Computed values

With DFT (r2SCAN), we obtain for orthorhombic HfFeCo (Imma, No. 74) a mean atomic volume of 14.1 Å³ per atom.
Calculations on tetragonal NbPt<sub>2</sub>Zn (P4/mmm, No. 123) with DFT (r2SCAN) yield a mean atomic volume of 15.2 Å³ per atom.
Calculations on cubic Li<sub>6</sub>RuH<sub>8</sub> (Fm-3m, No. 225) with DFT (r2SCAN) yield a mean atomic volume of 8.4 Å³ per atom.
With DFT (r2SCAN), we obtain for monoclinic V<sub>2</sub>Pd<sub>4</sub>Cu<sub>3</sub> (C2/m, No. 12) a mean atomic volume of 13.6 Å³ per atom.